Simulation summary

Calculations on a GaB2As3(100) slab in Imm2 (7.2 Å film) with DFT-r2SCAN yield a mean nearest-neighbour distance of 2.109 Å, a film thickness (nucleus to nucleus) of 5.933 Å and a smallest interatomic separation of 2.027 Å.

Calculations on a TiO2(010) slab in Pnma (7.5 Å film) with DFT-PBEsol yield a mean nearest-neighbour distance of 1.807 Å, a film thickness (nucleus to nucleus) of 6.006 Å and a smallest interatomic separation of 1.801 Å.

Calculations on the (110) surface of Si2CGe in Pmc21 (15.1 Å film) with DFT-PBE yield a mean nearest-neighbour distance of 2.008 Å, a film thickness (nucleus to nucleus) of 13.49 Å and a smallest interatomic separation of 1.787 Å.

With DFT-PBEsol, we obtain for a ZnO(110) slab in F-43m (8.1 Å film) a mean nearest-neighbour distance of 1.916 Å, a film thickness (nucleus to nucleus) of 6.467 Å and a smallest interatomic separation of 1.851 Å.

Calculations on the (110) surface of rock-salt YN in Fm-3m (10.4 Å film) with DFT-PBE yield a mean nearest-neighbour distance of 2.282 Å, a film thickness (nucleus to nucleus) of 8.460 Å and a smallest interatomic separation of 2.250 Å.

Calculations on a Ta2NbGe4Si2(001) slab in C222 (6.7 Å film) with DFT-PBEsol yield a mean nearest-neighbour distance of 2.633 Å, a film thickness (nucleus to nucleus) of 4.661 Å and a smallest interatomic separation of 2.539 Å.

Calculations on a η2-AlCu(010) slab (4.0 Å film) with DFT (LDA) yield a mean nearest-neighbour distance of 2.454 Å, a film thickness (nucleus to nucleus) of 2.221 Å and a smallest interatomic separation of 2.413 Å.

With DFT-PBE, we obtain for the (11-20) surface of PdCoOSe in R3m (7.9 Å film) a mean nearest-neighbour distance of 2.029 Å, a film thickness (nucleus to nucleus) of 6.847 Å and a smallest interatomic separation of 1.823 Å.